Crystal & Symmetry & Case & Functional & Remark & Conduction-band effective mass [mₑ] & measured \\
\hline
BaSr$_{2}$Ti$_{3}$O$_{9}$ & P-3m1 & - & mBJ & - & 0.78 & - \\
C9H10P2 & P21 & - & GLLB-SC & doubtful & 4.92 & - \\
1T-SnSe$_{2}$ & - & -0.75% equibiaxial strain in (10-10) & LDA & - & 0.33 & unstrained SnSe2 (trigonal, P-3m1): electron mass 2.9 m_e (density-of-states) \\
LiAgPb$_{2}$Cl$_{6}$ & R3 & - & LDA & doubtful & 1.21 & - \\
NiB$_{2}$SiO$_{6}$ & R-3 & - & GAM & doubtful & 4.28 & - \\
Cs$_{2}$K$_{3}$AuO$_{2}$Te & P-4m2 & lattice fixed to that of K$_{3}$Rb$_{2}$AuO$_{2}$Te & r²SCAN+D3(BJ)-ATM & - & 1.14 & - \\
MgHg$_{2}$Zn$_{3}$Te$_{6}$ & Pmm2 & at p = 3 GPa & GGA-PBEsol & - & 0.07 & - \\
CaPbSn$_{2}$O$_{6}$ & Fm-3m & - & GGA-PBEsol & - & 0.23 & - \\
Zr$_{2}$SiGeO$_{8}$ & Pmma & - & r²SCAN & - & 0.52 & - \\
RbCdCl$_{2}$Br & P4/mmm & uniaxially strained by -1% along [001] & GGA-PBEsol & - & 0.21 & - \\
MgPb$_{3}$Se$_{3}$Te & Pmm2 & - & N12 & doubtful: the gap is so narrow that the bands may be inverted & 0.12 & - \\
SrLi$_{6}$F$_{8}$ & R-3 & - & GGA-PBEsol & - & 0.69 & - \\